Simulation summary

rhombohedral Ti2CuAl3 (R-3m) by TM => near-Fermi-level density of states (DOS, window half-width ≈ 0.2 eV) 0.828 states/eV per atom, spin polarisation near the Fermi level -12.35 %, largest local magnetic moment (spin contribution) 0.288 μ_B
tetragonal W3Mo3Rh2 (P-4m2) by r²SCAN+SOC (remark: doubtful) => near-Fermi-level density of states (DOS, window half-width ≈ 0.2 eV) 1.033 states/eV per atom